Simulation summary

Crystal, Symmetry, Case, Functional, Result
wurtzite AlN, P63mc, "S on N's site, charge +1", HSE06, on-site spring constant k_min of sulfur in the most compliant direction 17.7 eV/Å²; middle eigenvalue of the on-site force-constant matrix of S 19.0 eV/Å²; S self-force constant along the stiffest principal axis 19.0 eV/Å²
zinc-blende AlP, "F-43m, #216", "point defect S_{P}, defect charge of +1", r²SCAN, isotropic on-site force constant of S 8.2 eV/Å²
GaAs, -, "point defect S_{As}, defect charge of +1", HSE06, isotropic on-site force constant of S 7.1 eV/Å²